initially clean ZrN(100) after adsorption of 2.4 Cl atoms per nm², reaction 1/2 Cl2(g) → Cl(surface), 0.84 nm^2 surface supercell | r²SCAN+rVV10 (remark: not checked against measurements) | average ΔE of reaction over the coverage range from zero to the present coverage -3.44 eV | ΔEr averaged over the coverage interval starting at 1.2 nm⁻² and ending at this coverage -3.34 eV
Co solute at the fcc Ir Σ3 (112)[11̄0] STGB, on Ir sites, solute coverage 1.38 atoms/nm² | LDA | magnetic moment at the Co solute site 1.01 μB
amorphous GaZnO_x (Ga/Zn = 2/1), O atom (bonded to 2 Ga and 1 Zn; 2.71 Å from the defect) at interstitial H (charge -1; as a hydroxyl; nearest metals Ga at 2.4 Å, Ga at 2.6 Å, Ga at 2.8 Å, Ga at 2.9 Å and Ga at 3.1 Å) | r2SCAN (remark: such values missed their lab check; a learned potential made the glass; metals trap two of the electrons) | ¹⁷O quadrupole coupling constant (C_Q) 5.21 MHz | asymmetry ηQ of the quadrupole coupling tensor 0.68
Ta₅N₆ [P6₃/mcm, No. 193], Mo-for-Ta substitution, most stable of the symmetry-inequivalent sites | r2SCAN | Bader charge on Mo 1.31 e | atomic magnetic moment of molybdenum 0 μB | defect relaxation volume 0.9 Å³ | shortest molybdenum-nitrogen distance 2.20 angstrom | shortest molybdenum-tantalum distance 2.75 angstrom
β-Si3N4 [P63/m], Hf on Si's site next to a vacancy of N, charge 0, spin 1/2, on the N site with 3 Si at a mean 1.73 Å, about Cs symmetry, nucleus: Si with 3 N at 1.75 Å, 2.76 Å from the atom with the most spin | DD-PBE0 on HSE06 geometries (remark: the isotropic part lacks core polarization) | ²⁹Si isotropic hyperfine coupling constant -352 MHz | axial spin-dipolar term b of the ²⁹Si A-tensor (A∥ = a_iso + 2b) -23.5 MHz
C [Fd-3m], Re on C's site, charge +1, 2 unpaired electrons, no free-carrier scattering, 1e20 defects/cm³ | r²SCAN + T-matrix and Boltzmann transport (remark: this method missed its lab check on dopants that give free carriers; leaves out scattering by the defect's spin or reorientation) | κ_lat at room temperature with the defects modeled as pure mass disorder 494 W m-1 K-1 | phonon thermal conductivity at room temperature with defect-induced force-constant changes but no mass difference 713 W m-1 K-1
rhombohedral moly disulfide, Be-for-Mo substitution | r²SCAN+rVV10 with HSE06 band edges (remark: a lower state may be missing) | zero-phonon transition energy for hole capture by the q = -2 defect 0.93 eV | E_rel (h⁺ capture at q = -2) 0.07 eV | emission FWHM at room temperature for hole capture in charge state -2 0.14 eV
hydroxylated rutile SnO₂(110) with surface densities of 4.7 terminal and 4.7 bridging OH per nm², N atom (in C4H12N2Sn; bonded to 2 C and Sn; accepting an H bond from O) of the adsorbed product of the step O-H* + O-Sn(NMe2)3* → (O)2Sn(NMe2)2* + HNMe2 (earlier: Sn(NMe2)4 binds at O-H and loses NMe2 as HNMe2), adsorbate coverage of 0.78 per nm² | r²SCAN ΔSCF on r²SCAN+rVV10 geometries (remark: not checked against measurements; the product may have lower forms) | N 1s core-electron binding energy shift (ΔCEBE) relative to N attached to 2 C and one Sn in gaseous Sn(N(CH3)2)4 0.79 eV | initial-state contribution to the N 1s core-level shift relative to N bonded to 2 C and Sn in gas-phase Sn(NMe2)4 1.92 eV | final-state effect in the N 1s core-level binding energy shift with respect to N coordinated to 2 C and Sn in gas-phase TDMASn -1.13 eV
the aqueous equilibrium [Au(C3H4N2)(H2O)3]³⁺ ⇌ [Au(C3H4N2)(OH)(H2O)2]²⁺ + H⁺, ligand, in any protonation state: pyrazole | PBE0-D3(BJ)/SMD//B3LYP-D4 with 12 explicit outer waters (remark: the same calculation in ωB97M-V/SMD missed its lab check; the method's mean absolute error on like measurements is 2.2 log units) | pKa (25 °C) -3.4
SiH₄* on Si-terminated tetragonal WSi₂(112) precovered with 14.5 Si*/nm², cell cross-section 1.24 nm^2 | r²SCAN+rVV10//rev-vdW-DF2 (remark: the same calculation in rev-vdW-DF2 missed its lab check on clean surfaces; the surface itself rearranges; the layer rearranges into a lower form than its reference; an adsorbed state may be short-lived; the search may have missed a lower arrangement of the layer) | adsorption energy ΔE_ads (exothermic negative) -0.48 eV | adsorption energy difference from the bare surface (positive if weaker) -0.25 eV
amorphous In-Ga-Zn oxide (In:Ga:Zn = 2:1:2), Ga atom (bonded to 5 O at 1.91 to 2.00 Å), defect-free, quenched sample 7 | r2SCAN (remark: such values missed their lab check; a learned potential made the glass) | ⁷¹Ga quadrupole coupling C_Q (eQV_zz/h) 17.0 MHz | asymmetry ηQ of the quadrupole coupling tensor 0.86
amorphous mixed oxide of indium, gallium and zinc in the atomic proportions 1:3:2, O atom (of a hydroxyl; neighbours Zn at 2.00 Å (which has 4 O), Ga at 2.14 Å (5 O), In at 2.46 Å (6 O); H at 0.970 Å; 0.97 Å from the defect) at interstitial H (charge -1; as a hydroxyl; nearest metals Zn at 2.7 Å, Ga at 2.7 Å, Ga at 2.9 Å, In at 2.9 Å and Ga at 3.2 Å) | HSE06 on r²SCAN geometries (remark: such values missed their lab check; a learned potential made the glass; metals trap two of the electrons, and in HSE06 such forms are almost never as stable as charge +1) | ¹⁷O quadrupole coupling constant (C_Q) -6.47 MHz | asymmetry ηQ of the quadrupole coupling tensor 0.30
GaAl₃P₄ [P4̄3m, No. 215], Sn-for-P substitution, alloy with an ordered atomic arrangement | HSE06 (remark: not checked against measurements) | emission FWHM at room temperature for electron capture in charge state 0 0.32 eV
glassy Si₂N₂O, reaction Si-O + CH3OH → Si-OCH3 + H-O of one molecule with one Si-O bond, single typical bond, r = 1.61 Å, empty glass: target Si bonded to 3 O and 1 N, leaving O to 2 Si, inclined 114° to the bond | r²SCAN+rVV10 (remark: a learned potential made the glass) | net atomic charge on the attacked Si (Bader) 3.18 e | Bader charge of the leaving oxygen -1.63 e
Al4Sb3As [P-43m], interstitial Co, an ordered alloy | r²SCAN+rVV10 (remark: a lower state may be missing) | number of unpaired electrons in the +1 charge state 2 | number of unpaired electrons in the 0 charge state 3 | m_loc(Co), q = +1, PAW-sphere projection 1.83 μB | m_loc(Co), q = 0, PAW-sphere projection 1.97 μB
amorphous InZnO_x (In/Zn = 1/2), O atom (bonded to 1 In and 3 Zn; 2.70 Å from the defect) at an O vacancy holding one H (charge -1; as H on metal; the missing O was bonded to 2 In and 2 Zn; nearest metals Zn at 1.9 Å, In at 2.1 Å, In at 2.3 Å, Zn at 2.7 Å and Zn at 3.2 Å) | r2SCAN (remark: such values missed their lab check; a learned potential made the glass; it may ionize in a larger cell; metals trap two of the electrons, and in HSE06 such forms are almost never as stable as charge +1) | ¹⁷O quadrupole coupling constant (C_Q) -1.40 MHz | asymmetry ηQ of the quadrupole coupling tensor 0.59
reaction Al(iPr-amd)(CH3)* → Al(CH3)* + iPr-amd* on Co(0001), iPr-amd: N,N'-diisopropylacetamidinate | rev-vdW-DF2 (remark: this method puts whole depositions too far uphill) | ΔrE for separately adsorbed species 0.19 eV
Ru(0001), with a quarter layer of O in hcp hollows (2×2), surface Ru atom (bonded to O and 9 Ru, and to C of the adsorbate; 1.1 Å below the adsorbate-free surface's top heavy atom; one of 2 alike) beside intact adsorbed CF2, coverage 0.99 per nm² | r²SCAN+rVV10 (remark: at best metastable, as a reacted form is lower) | bond length d(Ru-O) 2.04 angstrom | shortest Ru–Ru bond length 2.60 angstrom | length of the longest ruthenium–ruthenium bond 2.84 angstrom | distance from surface Ru to the bonded C atom of the adsorbate 2.04 angstrom
(0001) surface of fluorinated α-Al₂O₃, 15.3 F atoms/nm², ligand transfer F* + TaCl5 → Cl* + TaFCl4, which hands Cl to a top Al atom (originally bonded to 3 O and 3 F), 1.37 nm^2 surface supercell | transition-state theory on ωB97M-V//r²SCAN+rVV10 (remark: r2SCAN+rVV10 missed its lab check on barriers; a lower path may exist; a surface atom is also pulled from its site; the products lie above the transition state) | common logarithm of the reaction frequency per free site in s⁻¹ at 150 °C, gas supplied at 1 Torr -21.0 | common logarithm of the reaction frequency per free site in s⁻¹ at 250 °C, gas supplied at 1 Torr -16.8 | common logarithm of the reaction frequency per free site in s⁻¹ at 350 °C, gas supplied at 1 Torr -13.9 | log10 of the first-order rate constant in s⁻¹ for reaction of the adsorbed reactant at 150 °C -13.1 | log10 of the first-order rate constant in s⁻¹ for reaction of the adsorbed reactant at 250 °C -8.1 | log10 of the first-order rate constant in s⁻¹ for reaction of the adsorbed reactant at 350 °C -4.8
ZrC [Fm-3m], interstitial Si | RPBE on r²SCAN geometries (remark: not checked against measurements) | solution energy of Si relative to bulk Si 4.78 eV
Al₇BN₈ [Cm, No. 8], Mo in an interstitial position, alloy with an ordered atomic arrangement | HSE06 | d_min(Mo–B), q = -1 1.82 angstrom | d_min(Mo–B), q = -2 1.85 angstrom | d_min(Mo–B), q = -3 1.88 angstrom
rutile germanium(IV) oxide, Ga–Ga complex (Ga_{Ge}–Ga_{Ge}), lowest-energy structure taken separately for each charge | HSE06 (remark: the pair may not be bound; the supercell may bias an open shell's anisotropy; not checked against measurements) | Fermi level above EV at which the stable charge state changes between -1 and -2, for a hydrostatic volume change of -1.5% 0.802 eV | Fermi level above EV at which the stable charge state changes between -1 and -2, for a hydrostatic volume change of +1.5% 0.777 eV | thermodynamic transition level ε(-1/-2) relative to the valence band maximum under -2% biaxial strain in the (001) plane 0.837 eV | thermodynamic transition level ε(-1/-2) relative to the valence band maximum under +2% biaxial strain in the (001) plane 0.753 eV | ε(-1/-2) − E_VBM under [100] uniaxial stress at -1% strain 0.803 eV | ε(-1/-2) − E_VBM under [100] uniaxial stress at +1% strain 0.790 eV
the aqueous cleavage of the Si-N bond of Si(NH2)3-NH2 (a cluster model of silicon nitride) by OH⁻, no further explicit waters, etchant at 1 mol/L, associative path | r²SCAN-D4/SMD//B3LYP-D4 (remark: this method missed its lab check; the change with temperature is unreliable; with so few waters the barrier may be far off; ωB97M-V's Si-N barriers are far below those from measured etch rates) | per-bond log10 TST rate (rate in s⁻¹) for 1 M etchant at T = 80 °C 1.3
NiSi [Pnma], V migration by the interstitial mechanism, axes b < a < c | optB86b-vdW on r²SCAN geometries | magnetic moment of V at the transition state 0.48 μB
CuAu-I ordered InGaAs2 [P-4m2], S on As's site next to a vacancy of Ga, an ordered alloy, in its lowest form at each charge | r2SCAN (remark: not checked against measurements) | lowest of the three principal elastic dipole components, charge -1, Fermi level pinned to the VBM (positive = lattice dilation) -10.1 eV | middle eigenvalue of the elastic dipole tensor, charge state -1, EF at the valence band maximum (positive for lattice expansion) -6.2 eV | P_max(q = -1, EF = E_VBM), largest eigenvalue of the elastic dipole tensor (positive = expansion) -2.5 eV
Si₃H₈* → SiH₃SiH₂* + SiH₃* on Si-terminated CoSi₂(111) with 1.8 PF₃ nm⁻² preadsorbed, cell cross-section 1.12 nm^2 | rev-vdW-DF2 | breaking Si–Si bond length in the transition state 2.62 angstrom | imaginary frequency of the transition state (magnitude, rigid slab) 156 cm-1 | q_Bader(ads) at the TS 0.12 e | ΔE_ZPE‡ for the forward reaction -0.01 eV
hydroxylated anatase TiO₂(001) slab with 4.7 terminally bound OH per nm² of surface, C atom (bonded to 2 H, C and P) of intact adsorbed BuPO3H2, adsorbate coverage of 0.78 per nm² | HSE06 ΔSCF on r²SCAN+rVV10 geometries (remark: its lab check passed, but had no case like this; the real surface's full reconstruction is left out) | binding energy Eb of the carbon 1s level with respect to the vacuum level of the surface without adsorbates (calibrated to one measured line) 290.79 eV
diamond cubic elemental silicon [Fd3̄m, No. 227], Fe–Au complex (Feᵢ–Au_{Si}), charge +1, spin 1, about Cs symmetry, nucleus: Si with 4 Si at 2.35 to 2.41 Å and 1 Fe at 2.66 Å, 2.66 Å from the atom with the most spin | PBEsol on HSE06 geometries (remark: another electronic state than HSE06's; may be spin-contaminated) | Voronoi spin population of the atom 0.014 electrons
amorphous GaZnO_x (Ga/Zn = 1/1), O atom (bonded to 2 Ga and 1 Zn; 3.35 Å from the defect) at an O vacancy (charge 0; the missing O was bonded to 3 Ga; nearest metals Ga at 1.5 Å, Ga at 1.9 Å, Ga at 2.1 Å, Zn at 3.2 Å and Zn at 3.6 Å) | LAK on r²SCAN geometries (remark: such values missed their lab check; a learned potential made the glass; includes a lasting rearrangement of the glass) | ¹⁷O quadrupole coupling constant (C_Q) 4.03 MHz
SiO₂-covered Si(111), Si atom (bonded to 1 H at 1.50 Å and 4 O at 1.65 to 1.78 Å; bonded to the added H; 5.1 Å into the amorphous SiO2 from the other interface) at interstitial H (charge -1; 6.0 Å into the amorphous SiO2 from the interface) in a stack | HSE06 (remark: one small model of the interface) | IAO partial charge on Si in the ground state 1.55 e
molybdenum monocarbide [P6̄m2, No. 187], Be diffusing by the vacancy mechanism, on the C sublattice, in a pair with one C vacancy | RPBE on r²SCAN geometries (remark: not checked against measurements) | vacancy–solute binding energy, positive for attraction 0.38 eV
gaseous BMe2(NSi2H6), name: (disilylamino)dimethylborane | binary-encounter-Bethe (BEB) theory on G0W0 levels//ωB97X-D3(BJ) (remark: not checked against measurements) | incident electron energy at maximum ionization cross section 68 eV